Calculations on Y3Ni6Si2 [Im-3m] (+2.4% uniaxial strain along [111]) with PBE yield an energy difference ΔE with respect to the unstrained lattice of 4.841 meV/atom.
With PBE+D3(BJ), we obtain for Se2S [C2] (-3% biaxial strain in the (001) plane, other dimensions held) an energy difference ΔE with respect to the unstrained lattice of 5.778 meV/atom and a mean in-plane stress σ_∥ (positive = tensile) of -1.346 GPa.
Calculations on Ga5AlN6 [P31m] (+1% uniaxial strain along [11-20]) with GFN1-xTB (tight binding) yield an energy difference ΔE with respect to the unstrained lattice of 0.587 meV/atom and a uniaxial normal stress (compression negative) of 1.467 GPa.
Calculations on Fe2Co5 [I4/mmm] (-1.5% biaxial strain in the (001) plane, other dimensions held) with PET-OMat-S (machine-learned potential) yield an energy difference ΔE with respect to the unstrained lattice of 4.939 meV/atom and a mean in-plane stress σ_∥ (positive = tensile) of -4.565 GPa.
With PBE+D3, we obtain for a two-dimensional structure of Cd2PCl (+1.6% uniaxial strain in its plane, at right angles to a shortest lattice vector) an energy difference ΔE with respect to the unstrained lattice of 1.023 meV/atom and a uniaxial stress (tension positive) of 0.518 N/m.
With GFN1-xTB (tight binding), we obtain for a two-dimensional structure of WMoSe4 (-1.2% biaxial strain in its plane) an energy difference ΔE with respect to the unstrained lattice of 3.122 meV/atom and a mean in-plane stress (σ_xx + σ_yy)/2 (negative in compression) of -1.352 N/m.
Calculations on AgIn [C2/m] (+3% biaxial strain in the (001) plane) with r2SCAN+SOC (remark: doubtful) yield an energy difference ΔE with respect to the unstrained lattice of 9.461 meV/atom.
With SevenNet-l3i5 (machine-learned potential), we obtain for Sr2MnCoO6 [P4/mmm] (-3% uniaxial strain along [110], other dimensions held) an energy difference ΔE with respect to the unstrained lattice of 4.714 meV/atom and a uniaxial normal stress (compression negative) of -5.283 GPa.